Calculated properties

amorphous In-Ga-Zn-O (In:Ga:Zn = 1:2:1), O atom (bonded to 2 In and 1 Ga; 1.85 Å from the defect) at interstitial H (charge +1; as a hydroxyl; nearest metals Ga at 2.3 Å, Ga at 2.4 Å, In at 2.8 Å, Ga at 2.9 Å and In at 3.0 Å) by LAK on r2SCAN geometries (remark: such values missed their lab check; a learned potential made the glass; includes a lasting rearrangement of the glass; the sign means little, as η is near 1) => ¹⁷O quadrupole coupling C_Q (eQV_zz/h) -4.22 MHz
In-Zn-O in the amorphous phase (In:Zn at. ratio 1:5), O atom (bonded to 4 Zn; 4.00 Å from the defect) at interstitial H (charge -1; as H on metal; nearest metals Zn at 1.7 Å, Zn at 1.7 Å, Zn at 1.9 Å, Zn at 3.1 Å and Zn at 3.2 Å) by HSE06 on r2SCAN geometries (remark: such values missed their lab check; a learned potential made the glass; usually not the lowest form at this charge) => ¹⁷O quadrupole coupling C_Q (eQV_zz/h) 1.23 MHz
In-Ga-O in the amorphous phase (In:Ga at. ratio 1:5), O atom (bonded to 1 In and 2 Ga; 2.18 Å from the defect) at an O vacancy (charge 0; the missing O was bonded to 4 Ga; nearest metals Ga at 1.9 Å, Ga at 1.9 Å, Ga at 2.4 Å, Ga at 2.8 Å and Ga at 3.1 Å) by HSE06 on r2SCAN geometries (remark: such values missed their lab check; a learned potential made the glass; includes a lasting rearrangement of the glass; the sign means little, as η is near 1) => ¹⁷O quadrupole coupling C_Q (eQV_zz/h) 3.91 MHz
Ga-Zn-O in the amorphous phase (Ga:Zn at. ratio 2:1), O atom (bonded to 3 Ga and 1 Zn at 1.90 to 2.24 Å), defect-free, melt-quenched sample 3 by LAK on r2SCAN geometries (remark: such values missed their lab check; a learned potential made the glass) => ¹⁷O quadrupole coupling C_Q (eQV_zz/h) 3.49 MHz
Ga-Zn-O in the amorphous phase (Ga:Zn at. ratio 5:1), O atom (bonded to 3 Ga; 2.67 Å from the defect) (the lower in coupling of 2 such) at an O vacancy holding two H (charge +2; as one H on metal and a hydroxyl; the missing O was bonded to 3 Ga; nearest metals Ga at 1.8 Å, Ga at 1.8 Å, Ga at 2.5 Å, Ga at 3.3 Å and Ga at 3.4 Å) by r2SCAN (remark: such values missed their lab check; a learned potential made the glass; the sign means little, as η is near 1) => ¹⁷O quadrupole coupling C_Q (eQV_zz/h) -3.49 MHz, ηQ 0.90
amorphous In-Ga-Zn-O (In:Ga:Zn = 3:2:1), O atom (bonded to 2 In and 2 Ga; 2.94 Å from the defect) at interstitial H (charge -1; as a hydroxyl; nearest metals Ga at 2.4 Å, In at 2.7 Å, Ga at 2.8 Å, Ga at 3.0 Å and Ga at 3.0 Å) by LAK on r2SCAN geometries (remark: such values missed their lab check; a learned potential made the glass; metals trap two of the electrons, and in HSE06 such forms are almost never as stable as charge +1) => ¹⁷O quadrupole coupling C_Q (eQV_zz/h) -3.29 MHz
In-Ga-O in the amorphous phase (In:Ga at. ratio 1:2), O atom (bonded to 1 In and 3 Ga; 2.56 Å from the defect) at interstitial H (charge -1; as H on metal; nearest metals Ga at 1.7 Å, In at 1.9 Å, Ga at 3.0 Å, Ga at 3.3 Å and In at 3.3 Å) by HSE06 on r2SCAN geometries (remark: such values missed their lab check; a learned potential made the glass; usually not the lowest form at this charge) => ¹⁷O quadrupole coupling C_Q (eQV_zz/h) 1.31 MHz
amorphous In-Ga-Zn-O (In:Ga:Zn = 1:4:1), O atom (bonded to 1 In and 2 Ga at 1.81 to 2.38 Å), defect-free, melt-quenched sample 8 by LAK on r2SCAN geometries (remark: such values missed their lab check; a learned potential made the glass) => ¹⁷O quadrupole coupling C_Q (eQV_zz/h) 3.88 MHz
amorphous In-Ga oxide (In:Ga = 2:1), O atom (bonded to 4 In at 2.12 to 2.39 Å), defect-free, quenched sample 3 by LAK on r2SCAN geometries (remark: such values missed their lab check; a learned potential made the glass) => ¹⁷O quadrupole coupling C_Q (eQV_zz/h) -3.01 MHz
amorphous In-Ga-Zn oxide (In:Ga:Zn = 1:3:6), O atom (bonded to 1 Ga and 2 Zn at 1.85 to 1.96 Å), defect-free, quenched sample 7 by LAK on r2SCAN geometries (remark: such values missed their lab check; a learned potential made the glass) => ¹⁷O quadrupole coupling C_Q (eQV_zz/h) 5.05 MHz
amorphous In-Ga-Zn-O (In:Ga:Zn = 3:1:1), O atom (bonded to 2 In and 1 Ga; to 2 In, 1 Ga and 1 Zn without the defect; 2.29 Å from the defect) at an O vacancy (charge +2; the missing O was bonded to 1 In and 2 Ga; nearest metals Ga at 2.1 Å, Ga at 2.2 Å, In at 2.8 Å, In at 3.4 Å and In at 3.5 Å) by r2SCAN (remark: such values missed their lab check; a learned potential made the glass) => ¹⁷O quadrupole coupling C_Q (eQV_zz/h) 4.84 MHz, ηQ 0.71
Ga-Zn-O in the amorphous phase (Ga:Zn at. ratio 1:5), O atom (bonded to 1 Ga and 3 Zn; 3.88 Å from the defect) at interstitial H (charge -1; as a hydroxyl; nearest metals Zn at 2.3 Å, Zn at 2.3 Å, Zn at 2.4 Å, Zn at 2.4 Å and Zn at 2.5 Å) by LAK on r2SCAN geometries (remark: such values missed their lab check; a learned potential made the glass; it may ionize in a larger cell; metals trap two of the electrons, and in HSE06 such forms are almost never as stable as charge +1; includes a lasting rearrangement of the glass) => ¹⁷O quadrupole coupling C_Q (eQV_zz/h) -2.52 MHz
amorphous Ga2O3 (a-Ga2O3), O atom (neighbours Ga at 1.84 Å (which has 4 O), Ga at 1.89 Å (5 O), Ga at 1.97 Å (5 O); H at 2.25 Å; 2.24 Å from the defect) at interstitial H (charge -1; as H on metal; nearest metals Ga at 1.5 Å, Ga at 2.4 Å, Ga at 3.1 Å, Ga at 3.2 Å and Ga at 3.3 Å) by HSE06 on r2SCAN geometries (remark: such values missed their lab check; a learned potential made the glass; usually not the lowest form at this charge) => ¹⁷O quadrupole coupling C_Q (eQV_zz/h) 4.94 MHz, ηQ 0.51
amorphous Ga-Zn oxide (Ga:Zn = 1:1), O atom (bonded to 1 Ga and 3 Zn at 1.93 to 2.00 Å), defect-free, quenched sample 5 by r2SCAN with semicore states (remark: such values missed their lab check; a learned potential made the glass) => ¹⁷O quadrupole coupling C_Q (eQV_zz/h) 3.29 MHz
amorphous In-Ga-Zn-O (In:Ga:Zn = 5:1:6), O atom (bonded to 3 In; to 4 In without the defect; 3.89 Å from the defect) at an O vacancy holding two H (charge +2; as one H on metal and a hydroxyl; the missing O was bonded to 1 In and 2 Zn; nearest metals Zn at 1.9 Å, Zn at 2.0 Å, In at 2.2 Å, Zn at 2.7 Å and Zn at 3.1 Å) by HSE06 on r2SCAN geometries (remark: such values missed their lab check; a learned potential made the glass) => ¹⁷O quadrupole coupling C_Q (eQV_zz/h) 3.83 MHz
amorphous phase of InGaZnO4 (3 K/ps quench), O atom (bonded to 1 In and 2 Ga at 1.87 to 2.21 Å), defect-free, melt-quenched sample 6 by r2SCAN with semicore states (remark: such values missed their lab check; a learned potential made the glass) => ¹⁷O quadrupole coupling C_Q (eQV_zz/h) 2.88 MHz
amorphous In-Zn oxide (In:Zn = 2:1), O atom (bonded to 3 In and 1 Zn at 2.10 to 2.19 Å), defect-free, quenched sample 5 by LAK on r2SCAN geometries (remark: such values missed their lab check; a learned potential made the glass) => ¹⁷O quadrupole coupling C_Q (eQV_zz/h) 1.94 MHz
In-Zn-O in the amorphous phase (In:Zn at. ratio 1:2), O atom (bonded to 3 Zn; to 1 In and 3 Zn without the defect; 3.39 Å from the defect) at an O vacancy with two H 4.3 Å away (charge 0; as two H on metals; the missing O was bonded to 4 In; the metals nearest to the vacant site are In at 2.2 Å, In at 2.7 Å, In at 2.7 Å, In at 2.9 Å and Zn at 3.0 Å) by HSE06 on r2SCAN geometries (remark: such values missed their lab check; a learned potential made the glass; includes a lasting rearrangement of the glass) => ¹⁷O quadrupole coupling C_Q (eQV_zz/h) 4.77 MHz
amorphous Ga-Zn oxide (Ga:Zn = 1:2), O atom (of a hydroxyl; neighbours Zn at 2.04 Å (which has 4 O), Zn at 2.05 Å (4 O), Zn at 2.12 Å (4 O); H at 0.979 Å; 0.98 Å from the defect) at interstitial H (charge +1; as a hydroxyl; nearest metals Zn at 2.3 Å, Zn at 2.4 Å, Ga at 2.5 Å, Zn at 2.5 Å and Zn at 2.5 Å) by r2SCAN (remark: such values missed their lab check; a learned potential made the glass) => ¹⁷O quadrupole coupling C_Q (eQV_zz/h) -5.19 MHz, ηQ 0.59
amorphous In-Ga-Zn-O (In:Ga:Zn = 2:1:3), O atom (bonded to 2 Ga and 1 Zn; 3.60 Å from the defect) at interstitial H (charge -1; as a hydroxyl; nearest metals Zn at 2.5 Å, Zn at 2.5 Å, In at 2.7 Å, Ga at 2.7 Å and Zn at 3.2 Å) by HSE06 on r2SCAN geometries (remark: such values missed their lab check; a learned potential made the glass; it may ionize in a larger cell; metals trap two of the electrons, and in HSE06 such forms are almost never as stable as charge +1) => ¹⁷O quadrupole coupling C_Q (eQV_zz/h) 5.96 MHz
In-Zn-O in the amorphous phase (In:Zn at. ratio 5:1), O atom (bonded to 3 In and 1 Zn; 3.02 Å from the defect) at an O vacancy holding one H (charge +1; as H on metal; the missing O was bonded to 2 In and 1 Zn; nearest metals Zn at 1.9 Å, In at 2.2 Å, In at 2.6 Å, Zn at 2.7 Å and In at 3.3 Å) by LAK on r2SCAN geometries (remark: such values missed their lab check; a learned potential made the glass; includes a lasting rearrangement of the glass) => ¹⁷O quadrupole coupling C_Q (eQV_zz/h) 2.60 MHz
amorphous In-Ga oxide (In:Ga = 3:1), O atom (bonded to 2 In and 1 Ga; 3.86 Å from the defect) at an O vacancy (charge +2; the missing O was bonded to 3 In and 1 Ga; nearest metals In at 2.1 Å, In at 2.2 Å, In at 2.6 Å, Ga at 2.6 Å and In at 3.6 Å) by r2SCAN (remark: such values missed their lab check; a learned potential made the glass) => ¹⁷O quadrupole coupling C_Q (eQV_zz/h) 5.18 MHz, ηQ 0.69
amorphous In-Ga-Zn-O (In:Ga:Zn = 1:1:2), O atom (bonded to 2 In and 2 Zn; 3.67 Å from the defect) at interstitial H (charge -1; as a hydroxyl; nearest metals Zn at 2.2 Å, In at 2.4 Å, Zn at 2.4 Å, Zn at 2.7 Å and Zn at 3.0 Å) by HSE06 on r2SCAN geometries (remark: such values missed their lab check; a learned potential made the glass; it may ionize in a larger cell; metals trap two of the electrons, and in HSE06 such forms are almost never as stable as charge +1; the sign means little, as η is near 1) => ¹⁷O quadrupole coupling C_Q (eQV_zz/h) -2.83 MHz
amorphous In-Ga-Zn-O (In:Ga:Zn = 2:3:1), O atom (bonded to 1 In and 2 Ga at 1.83 to 2.19 Å), defect-free, melt-quenched sample 8 by LAK on r2SCAN geometries (remark: such values missed their lab check; a learned potential made the glass) => ¹⁷O quadrupole coupling C_Q (eQV_zz/h) 4.83 MHz
amorphous In-Ga oxide (In:Ga = 1:1), O atom (bonded to 1 In and 2 Ga at 1.85 to 2.18 Å), defect-free, quenched sample 7 by r2SCAN with semicore states (remark: such values missed their lab check; a learned potential made the glass; the sign means little, as η is near 1) => ¹⁷O quadrupole coupling C_Q (eQV_zz/h) 2.54 MHz